Bi₂SSb₂Te₅ (#8), Mg-for-Sb substitution (site 1 of 2), substitution level 1/6
functional: revPBE+D3(BJ)
remark: doubtful: it includes the strain energy of another functional's geometry
substitutional energy: -0.98 eV

Mo2Se3Te (P3m1), V substituting for Mo (next to 3 Se and 3 Te), 1 in 8
functional: PBE+D3(BJ)
substitutional energy: 0.12 eV

AsNbPTa (#44)
functional: PBE
D(E) averaged from about 0.4 eV below to about 0.4 eV above EF: 0.238 states/eV per atom

ordered Sn₀.₅Ge₀.₅S (#26), freestanding sheet, 2-layer
functional: HSE06@PBE
theoretical band gap: 1.45 eV

GaInS₃ (#148)
functional: PET-MAD-S 1.6 (machine-learned potential)
bulk elastic modulus: 88 GPa

Ni (nickel), thin film exposing the (111) face, around 10 angstroms thick, outermost nickel swapped out for cobalt
functional: PBEsol
mean NN distance: 2.426 Å
z_max − z_min of the atomic positions: 7.970 Å
shortest interatomic distance between a substituted site and the remainder of the film: 2.420 Å

CaSb₂ (calcium diantimonide) (#11), (010)-oriented surface, t_film = 10.7 Å
functional: r2SCAN
electron work function: 4.19 eV

Cd₂HgMg₂S₅ (#160)
functional: PET-MAD-S 1.6 (machine-learned potential)
C44: 14.73 GPa

alpha-titanium monoxide(100) surface (#12), t_film = 5.3 Å
functional: rev-vdW-DF2
electron work function: 3.00 eV
experiment: TiO (phase not stated): work function 4.7 eV (photoemission spectroscopy)

MoNbSe₈W₂ (#25)
functional: PBE+D3(BJ)
D(E) averaged from about 0.4 eV below to about 0.4 eV above EF: 0.282 states/eV per atom

corundum-type indium oxide(0001) surface (#167), t_film = 4.9 Å
functional: revPBE+D3(BJ)
VBM depth below vacuum: 5.39 eV
experiment: In2O3 (Ia-3): ionisation energy 8.15 eV

Co₃La₂(110) surface (#64), t_film = 6.4 Å
functional: PBEsol
mean NN distance: 2.381 Å
geometric slab thickness excluding atomic radii: 5.967 Å
min. internuclear distance: 2.242 Å

HfNTi(010) surface (#65), t_film = 11.2 Å
functional: r2SCAN
electron work function: 3.59 eV

Bi₄Sb₄Se₃Te₃ (#8)
functional: PET-OMAD-S+D3(BJ) (machine-learned potential)
E_f: -0.17 eV per atom

MoS₃SeW (#156), neutral antisite W on the Mo sublattice, 24-atom simulation cell
functional: PBE+D3(BJ)
mean outward displacement of first-shell atoms from the defect site: 0.001 Å
largest host-atom relaxation distance: 0.005 Å

tetragonal cesium bifluoride, neutral H-site vacancy, 32-atom simulation cell
functional: PBE
total spin moment ms of the cell: 1 μB
max. atomic spin moment ms: 0.497 μB